Formula; Method; Remark; log10(k_1/s⁻¹), forward step, T = 200 °C; log10(k_1/s⁻¹), forward step, T = 300 °C; log10(k_1/s⁻¹), forward step, T = 400 °C; Common logarithm of the rate constant of the back reaction in s⁻¹ per site, at 300 °C and unit coverages
CHCH(C)O* dissociation into CHCHO* and C* on Rh(211); harmonic transition-state theory on r2SCAN+rVV10//rev-vdW-DF2; "the same calculation in rev-vdW-DF2 missed its lab check on barriers; the slab's lower magnetic state isn't used"; 9.1; 9.9; 10.4; 0.1